Computed values

We ran DFT-r2SCAN on La₂O₄ [Amm2] and found that its elastic constant (C11) is 187 GPa, its elastic constant (C12) is 63.3 GPa, its elastic constant (C13) is 77.2 GPa, its elastic constant (C22) is 218 GPa, its elastic constant (C23) is 66.2 GPa and its elastic constant (C33) is 131 GPa.

We ran r2SCAN + spin-orbit coupling on electrons in RbAg3S2 [C2/m] (remark: The undoped crystal's own electrons and holes change the coefficient by 10 μV/K or more up to 10¹⁸ per cm³ at 600 K and up to 10¹⁹ at 900 K, and the second set's often at heavier doping and lower temperature too. Those values hang on the gap, and on giving electrons and holes the same relaxation time. r2SCAN usually makes a gap too narrow. HSE06 gives these bands a gap of 1.15 eV) and found that its Seebeck coefficient at 900 K (doping 1e+18 per cm³) is -230 μV/K, its Seebeck coefficient at 900 K (doping 1e+19 per cm³) is -266 μV/K and its Seebeck coefficient at 900 K (doping 1e+20 per cm³) is -121 μV/K.

When Zn3MoN4 [Pmn21] is calculated with DFT-r2SCAN, the formation energy is -0.4 eV/atom.

We ran DFT-r2SCAN on As₂Ba₂OZn₂ [C2/m] and found that its vibrational free energy (50 K) is 26 meV/atom, its vibrational free energy (100 K) is 21 meV/atom, its vibrational free energy (200 K) is -2 meV/atom, its vibrational free energy (298 K) is -36 meV/atom, its vibrational free energy (600 K) is -183 meV/atom and its vibrational free energy (1000 K) is -439 meV/atom.

When AuIn₅Te₈ [C2] is calculated with r2SCAN+rVV10 and r2SCAN, the largest longitudinal e is 0.20 C/m², the largest longitudinal d is 4.8 pC/N, the largest shear d is 8.9 pC/N, the size of hydrostatic d is 0.3 pC/N, the largest longitudinal g is 39.1 mV m/N and the largest thickness coupling k2 is 0.6 %.

We ran HSE06 + spin-orbit coupling on holes in Ca5SnTe6 [C2/m] and found that its highest power factor over relaxation time (300 K) is 11 ×10¹⁰ W/(m K² s), its highest power factor over relaxation time (600 K) is 23 ×10¹⁰ W/(m K² s) and its highest power factor over relaxation time (900 K) is 29 ×10¹⁰ W/(m K² s).

When ordered Sr₀.₆₂₅Ca₀.₃₇₅Te [R-3m] (temp. 600 K) is calculated with r2SCAN+rVV10, the lattice thermal conductivity within one 100 nm grain (a) is 2.2 W/(m K), the lattice thermal conductivity within one 100 nm grain (b) is 2.2 W/(m K) and the lattice thermal conductivity within one 100 nm grain (c) is 2.3 W/(m K).

We ran PBEsol + spin-orbit coupling on Au₂CaSi₂ [I4/mmm] and found that its resistivity rise at 300 K is 0.36 % per K, its resistivity at 77 K is 2.7 μΩ cm, its resistivity of 8nm wire along best of three axes at 300 K is 28 μΩ cm, its current weighted mean free path at 300 K is 10 nm, its Drude lifetime at 300 K is 11 fs and its electronic thermal conductivity by Wiedemann Franz at 300 K is 49 W/(m K).

We ran DFT-r2SCAN on F₂Gd₂MgNa₂O₁₂Si₄ [P2₁/c] (remark: without LO-TO splitting) and found that its highest zone-center phonon is 1090 cm-1.

We ran r2SCAN+U and HSE06 on ZnFeF5·2H2O [Imma] and found that its electronic permittivity is 2.28, its ionic permittivity is 5.59, its refractive index is 1.51, its birefringence is 0.030, its reflectance below the gap is 0.041 and its electronic polarisability is 9.30 Å³ per formula unit.

We ran HSE06 + spin-orbit coupling on holes in lanthanum oxide [R-3c] and found that its Seebeck coefficient at 600 K (doping 1e+18 per cm³) is 801 μV/K, its Seebeck coefficient at 600 K (doping 1e+19 per cm³) is 602 μV/K, its Seebeck coefficient at 600 K (doping 1e+20 per cm³) is 404 μV/K and its Seebeck coefficient at 600 K (doping 1e+21 per cm³) is 209 μV/K.

We ran r2SCAN + spin-orbit coupling on electrons in MgF2 [Pbcn] and found that its highest power factor over relaxation time (300 K) is 3.1 ×10¹⁰ W/(m K² s), its highest power factor over relaxation time (600 K) is 8.6 ×10¹⁰ W/(m K² s) and its highest power factor over relaxation time (900 K) is 16 ×10¹⁰ W/(m K² s).